First-principles data

Compound  System  Method  Remark  Reaction energy of filling the O vacancy (negative if favourable) (from ½Cl2, charge 0 when empty and +1 when filled, Fermi level at the conduction band minimum) [eV]  Reaction energy of filling the O vacancy (negative if favourable) (from ½Cl2, charge +2 when empty and +1 when filled, Fermi level at the conduction band minimum) [eV]
Cl on O's site in amorphous InGaZnO4 of low density (5.24 g/cm³)  at an O site originally bonded to Ga at 1.82 Å, In at 2.15 Å, In at 2.19 Å  HSE06 (relaxed in HSE06)  a learned potential made the glass; not checked against measurements; one site in one model  -2.38  -3.39